First-principles data

At the harmonic transition-state theory on r²SCAN+rVV10//rev-vdW-DF2 level, the reaction Co(acac)2* → Co(CH3C(O)CHC(CH2)O)(acac)* + H* on Co/Si-terminated CoSi(100) precovered with 5.1 CH3 per nm² (1.56 nm² cell, acac: acetylacetonate) (remark: the same calculation in rev-vdW-DF2 missed its lab check on clean surfaces' barriers; the energy of spin polarization is rev-vdW-DF2's; the slab's lower magnetic state isn't used; may be too fast, as any rise to the separated fragments isn't counted; may be off by tenths of an eV, from the treatment of spin; may be bound too weakly, as this method favours another spin) shows a log10 k_f(200 °C) in s⁻¹ of 2.4, a log10 k_f(300 °C) in s⁻¹ of 3.8 and a log10 k_f(400 °C) in s⁻¹ of 4.7.
At the harmonic transition-state theory on RPBE//rev-vdW-DF2 level, the reaction OCHCH2CO* → CHCH2CO* + O* on Ir(100) shows a log10 k_f(200 °C) in s⁻¹ of 5.5, a log10 k_f(300 °C) in s⁻¹ of 6.8, a log10 k_f(400 °C) in s⁻¹ of 7.7 and a log10 of the reverse rate coefficient in s⁻¹ per surface site at 300 °C, for unit coverages of the reacting species of 3.6.
According to harmonic transition-state theory on r²SCAN+rVV10//rev-vdW-DF2, the reaction SiH3N(CH3)2* → N(CH3)2* + SiH3* on Si-terminated NbSi2(10-12) precovered with 9.1 Cl per nm² (1.53 nm² cell) (remark: the same calculation in rev-vdW-DF2 missed its lab check on clean surfaces' barriers; the surface itself rearranges; an adsorbed state may be short-lived; the layer has a lower arrangement that the search missed; the layer rearranges into a higher form than its reference, and a lower one may exist; the search may have missed a lower arrangement of the layer; may include a further rebuilding of the surface; may be too fast, as any rise to the separated fragments isn't counted) has a log10 k_f(200 °C) in s⁻¹ of -3.8, a log10 k_f(300 °C) in s⁻¹ of -1.5 and a log10 k_f(400 °C) in s⁻¹ of 0.2.
According to harmonic transition-state theory on optB88-vdW//rev-vdW-DF2, Al(N(CH₃)₂)2* + CuI* → Al(N(CH₃)₂)2I* + Cu* on Al/Cu-terminated η2-CuAl(001), axes b < c < a (remark: the same calculation in rev-vdW-DF2 missed its lab check on barriers) has a lg(k_f/s⁻¹) at 200 °C, site-normalised, unit coverages of 4.2, a lg(k_f/s⁻¹) at 300 °C, site-normalised, unit coverages of 5.6, a lg(k_f/s⁻¹) at 400 °C, site-normalised, unit coverages of 6.6 and a log10 of the reverse rate coefficient in s⁻¹ per surface site at 300 °C, for unit coverages of the reacting species of 7.9.